Computed values

According to r2SCAN, selenium substituting for germanium in tetragonal GeO2 (1 in 16) has a lattice constant a of 4.430 Å, a lattice constant c of 2.890 Å, a mean distance from the doped site to its 6 nearest neighbours of 1.995 Å and a change in volume per atom of 1.619 %.
At the r2SCAN level, hafnium substituting for scandium in scandium nickel germanide (ScNi2Ge2) (space group I4/mmm, #139) (1 in 5) shows a lattice constant a of 3.874 Å, a lattice constant c of 9.839 Å, a mean distance from the doped site to its 16 nearest neighbours of 3.054 Å and a change in volume per atom of -0.771 %.